Calculated properties

According to MACE-MPA-0 (machine-learned potential), In5P4Sb in Cm has an elastic Debye temperature of 247.4 K.

At the SOGGA11 level, tetragonal Cs<sub>2</sub>HgPbSe<sub>4</sub> in No. 82 shows an elastic Debye temperature of 103.6 K.

At the HSE12s level, rhombohedral Rb<sub>2</sub>KAu<sub>3</sub>Bi<sub>2</sub> in No. 166 shows an elastic Debye temperature of 88.98 K.

According to HSE, tetragonal Rb<sub>2</sub>TeBr<sub>4</sub>I<sub>2</sub> in No. 87 has an elastic Debye temperature of 91.61 K.

According to GGA-PBEsol, Ga3AlPBi3 in Amm2 has an elastic Debye temperature of 199.1 K.

According to GGA-PBEsol, orthorhombic Ba<sub>2</sub>SrO<sub>3</sub> in No. 71 has an elastic Debye temperature of 331.1 K.

According to GGA-PBEsol, SiC3O8 in C2 has an elastic Debye temperature of 715.8 K.

According to SOGGA, BaSrTa4O12 in P2/m has an elastic Debye temperature of 394.1 K.

According to HSE, orthorhombic Ca<sub>2</sub>LaSe<sub>3</sub> in No. 71 has an elastic Debye temperature of 301.2 K.

According to GGA-PBEsol, BaCaZnCd in F-43m has an elastic Debye temperature of 182.7 K.

According to HSE, orthorhombic Pb<sub>3</sub>SiGe<sub>4</sub> in No. 38 has an elastic Debye temperature of 218.2 K.

According to GGA-PBEsol, MgLa2O4 in Imma has an elastic Debye temperature of 380.2 K.

At the GGA-PBEsol level, monoclinic YScGe<sub>2</sub>O<sub>7</sub> in No. 5 shows an elastic Debye temperature of 419.8 K.

According to r²SCAN, orthorhombic Sr<sub>2</sub>CdO<sub>3</sub> in No. 44 has an elastic Debye temperature of 409.4 K.

According to GGA-PBEsol, rhombohedral Na3AuTe2 in R-3c has an elastic Debye temperature of 145.9 K.

At the PET-OMat-S (machine-learned potential) level, orthorhombic ordered Ga<sub>0.6</sub>Al<sub>0.4</sub>As<sub>0.8</sub>Sb<sub>0.2</sub> in No. 44 shows an elastic Debye temperature of 317.5 K.

According to GGA-PBEsol, orthorhombic HfSeH<sub>2</sub> in No. 31 has an elastic Debye temperature of 424.4 K.

According to PET-MAD-S 1.6 (machine-learned potential), orthorhombic Hg<sub>3</sub>STe<sub>2</sub> in No. 36 has an elastic Debye temperature of 139.8 K.

At the GGA-PBEsol level, tetragonal RaAgSF in No. 129 shows an elastic Debye temperature of 222.8 K.

At the PET-MAD-S 1.6 (machine-learned potential) level, orthorhombic B<sub>3</sub>NP<sub>2</sub> in No. 44 shows an elastic Debye temperature of 1184 K.

According to GGA-PBEsol, orthorhombic Sn<sub>2</sub>Pb<sub>2</sub>CGe<sub>3</sub> in No. 25 has an elastic Debye temperature of 210.6 K.

According to GGA-PBEsol, tetragonal TiIrCu<sub>2</sub> in No. 123 has an elastic Debye temperature of 353.1 K.

According to GGA-PBEsol, orthorhombic TaV<sub>3</sub>Mo<sub>4</sub> in No. 47 has an elastic Debye temperature of 380.2 K.

According to GGA-PBEsol, hexagonal LiBa<sub>2</sub>AgP<sub>2</sub> in No. 187 has an elastic Debye temperature of 294.0 K.

At the GGA-PBEsol level, tetragonal ordered Zn<sub>0.5</sub>Cd<sub>0.5</sub>SiAs<sub>2</sub> in No. 82 shows an elastic Debye temperature of 324.3 K.

According to HISS, orthorhombic TiGaSi in No. 63 has an elastic Debye temperature of 585.4 K.

At the GGA-PBEsol level, tetragonal YScZr in No. 107 shows an elastic Debye temperature of 269.8 K.

At the r²SCAN level, La2Co2NiPtAs4 in C222 (remark: doubtful) shows an elastic Debye temperature of 276.4 K.

According to GGA-PBEsol, orthorhombic OsPd<sub>5</sub> in No. 65 has an elastic Debye temperature of 359.3 K.

According to PET-OMAD-S (machine-learned potential), orthorhombic In<sub>3</sub>P<sub>2</sub>As in No. 44 has an elastic Debye temperature of 269.1 K.

At the HSE level, orthorhombic BaPt<sub>2</sub>P<sub>4</sub> in No. 71 shows an elastic Debye temperature of 310.9 K.

At the GGA-PBEsol level, orthorhombic LuSbO<sub>4</sub> in No. 65 shows an elastic Debye temperature of 467.6 K.